DFT results

Crystal, System, Method, Remark, Result
non-crystalline InGaZnO₄, "Zn atom (bonded to 5 O; to 4 O without the defect; 3.71 Å from the defect) at an O vacancy holding one H (charge -1; as H on metal; the missing O was bonded to 1 In and 2 Ga; nearest metals Ga at 1.5 Å, Zn at 1.6 Å, Zn at 2.3 Å, Ga at 2.5 Å and Ga at 3.0 Å)", r²SCAN, "such values missed their lab check; a learned potential made the glass; metals trap two of the electrons, and in HSE06 such forms are almost never as stable as charge +1", nuclear quadrupole coupling constant C_Q of ⁶⁷Zn 21.0 MHz; η (EFG) 0.87
amorphous ternary oxide containing indium and zinc in a mole ratio of 1 to 3, "Zn atom (bonded to 3 O and 1 H; to 4 O without the defect; 1.72 Å from the defect) at an O vacancy holding one H (charge -1; as H on metal; the missing O was bonded to 1 In and 3 Zn; nearest metals Zn at 2.0 Å, Zn at 2.1 Å, Zn at 2.4 Å, In at 2.5 Å and Zn at 3.1 Å)", LAK on r2SCAN geometries, "such values missed their lab check; a learned potential made the glass; it may ionize in a larger cell; metals trap two of the electrons, and in HSE06 such forms are almost never as stable as charge +1; includes a lasting rearrangement of the glass", nuclear quadrupole coupling constant C_Q of ⁶⁷Zn 17.9 MHz
amorphous InGaZnO_x (In/Ga/Zn molar ratio 2/3/1), "Zn atom (bonded to 4 O; 3.48 Å from the defect) at an O vacancy holding one H (charge +1; as H on metal; the missing O was bonded to 1 In and 2 Ga; nearest metals Ga at 2.0 Å, In at 2.0 Å, Ga at 2.4 Å, Ga at 3.5 Å and Zn at 3.5 Å)", r²SCAN, such values missed their lab check; a learned potential made the glass, nuclear quadrupole coupling constant C_Q of ⁶⁷Zn 27.1 MHz; η (EFG) 0.41
amorphous In-Ga-Zn oxide (In:Ga:Zn = 4:1:1), "Zn atom (bonded to 5 O at 2.02 to 2.22 Å) (the higher in coupling of 2 such), defect-free, quenched sample 4", r²SCAN, such values missed their lab check; a learned potential made the glass, nuclear quadrupole coupling constant C_Q of ⁶⁷Zn 15.8 MHz; η (EFG) 0.48
amorphous InGaZnO_x (In/Ga/Zn molar ratio 1/1/2), "Zn atom (bonded to 4 O at 1.93 to 2.05 Å) (the lower in coupling of 2 such), defect-free, quenched sample 5", HSE06 on r2SCAN geometries, such values missed their lab check; a learned potential made the glass, nuclear quadrupole coupling constant C_Q of ⁶⁷Zn -14.9 MHz
amorphous In-Ga-Zn oxide (In:Ga:Zn = 3:1:2), "Zn atom (neighbours O at 1.93, 1.95 and 2.04 Å; H at 1.63 Å; nearest metal Zn at 2.88 Å; 1.63 Å from the defect) at an O vacancy holding one H (charge -1; as H on metal; the missing O was bonded to 2 In, 1 Ga and 1 Zn; nearest metals Zn at 1.9 Å, Ga at 2.0 Å, In at 2.1 Å, In at 2.4 Å and Ga at 3.4 Å)", r²SCAN, "such values missed their lab check; a learned potential made the glass; it may ionize in a larger cell; metals trap two of the electrons, and in HSE06 such forms are almost never as stable as charge +1", nuclear quadrupole coupling constant C_Q of ⁶⁷Zn 14.9 MHz; η (EFG) 0.44
amorphous ternary oxide containing indium and zinc in a mole ratio of 1 to 1, "Zn atom (bonded to 4 O at 1.89 to 2.01 Å), defect-free, quenched sample 4", LAK on r2SCAN geometries, such values missed their lab check; a learned potential made the glass, nuclear quadrupole coupling constant C_Q of ⁶⁷Zn 26.3 MHz
amorphous InGaZnO_x (In/Ga/Zn molar ratio 1/3/6), "Zn atom (neighbours O at 1.88, 1.89 and 1.92 Å; nearest metal Ga at 3.00 Å; 2.76 Å from the defect) at an O vacancy (charge +2; the missing O was bonded to 1 In and 3 Zn; nearest metals Zn at 2.2 Å, In at 2.4 Å, Zn at 2.8 Å, Ga at 3.0 Å and Zn at 3.0 Å)", HSE06 on r2SCAN geometries, such values missed their lab check; a learned potential made the glass, nuclear quadrupole coupling constant C_Q of ⁶⁷Zn 55.5 MHz; η (EFG) 0.08
amorphous In-Ga-Zn oxide (In:Ga:Zn = 4:2:3), "Zn atom (neighbours O at 1.92, 1.99 and 2.00 Å; H at 1.58 Å; nearest metal In at 3.02 Å; 1.58 Å from the defect) at an O vacancy holding one H (charge -1; as H on metal; the missing O was bonded to 1 In, 1 Ga and 2 Zn; nearest metals Zn at 1.6 Å, In at 2.0 Å, In at 2.2 Å, Zn at 2.3 Å and Ga at 3.0 Å)", r²SCAN, "such values missed their lab check; a learned potential made the glass; it may ionize in a larger cell; metals trap two of the electrons, and in HSE06 such forms are almost never as stable as charge +1", nuclear quadrupole coupling constant C_Q of ⁶⁷Zn -20.1 MHz; η (EFG) 0.57
amorphous InGaZnO_x (In/Ga/Zn molar ratio 2/1/1), "Zn atom (bonded to 4 O; to 5 O without the defect; 2.29 Å from the defect) at an O vacancy holding one H (charge -1; as H on metal; the missing O was bonded to 1 In, 1 Ga and 2 Zn; nearest metals In at 1.8 Å, Zn at 2.0 Å, Zn at 2.3 Å, Ga at 2.7 Å and Ga at 3.5 Å)", HSE06 on r2SCAN geometries, "such values missed their lab check; a learned potential made the glass; it may ionize in a larger cell; metals trap two of the electrons, and in HSE06 such forms are almost never as stable as charge +1", nuclear quadrupole coupling constant C_Q of ⁶⁷Zn -23.8 MHz
amorphous ternary oxide containing indium and zinc in a mole ratio of 5 to 1, "Zn atom (bonded to 4 O; to 5 O without the defect; 2.46 Å from the defect) at interstitial H (charge -1; as a hydroxyl; nearest metals Zn at 2.4 Å, Zn at 2.5 Å, In at 2.7 Å, In at 2.7 Å and In at 3.5 Å)", LAK on r2SCAN geometries, "such values missed their lab check; a learned potential made the glass; it may ionize in a larger cell; metals trap two of the electrons, and in HSE06 such forms are almost never as stable as charge +1; includes a lasting rearrangement of the glass", nuclear quadrupole coupling constant C_Q of ⁶⁷Zn 36.6 MHz
amorphous In-Ga-Zn oxide (In:Ga:Zn = 5:1:6), "Zn atom (bonded to 4 O; 3.44 Å from the defect) at interstitial H (charge -1; as H on metal; nearest metals Zn at 1.7 Å, In at 2.0 Å, In at 2.6 Å, Zn at 3.0 Å and Ga at 3.1 Å)", HSE06 on r2SCAN geometries, such values missed their lab check; a learned potential made the glass; usually not the lowest form at this charge, nuclear quadrupole coupling constant C_Q of ⁶⁷Zn -17.6 MHz
amorphous Ga-Zn oxide (Ga:Zn = 1:5), "Zn atom (bonded to 4 O at 1.93 to 2.05 Å), defect-free, quenched sample 1", r2SCAN with semicore states, such values missed their lab check; a learned potential made the glass, nuclear quadrupole coupling constant C_Q of ⁶⁷Zn 23.4 MHz
amorphous InGaZnO_x (In/Ga/Zn molar ratio 1/1/4), "Zn atom (bonded to 4 O at 1.87 to 2.13 Å) (the lower in coupling of 2 such), defect-free, quenched sample 2", r²SCAN, such values missed their lab check; a learned potential made the glass, nuclear quadrupole coupling constant C_Q of ⁶⁷Zn -30.7 MHz; η (EFG) 0.49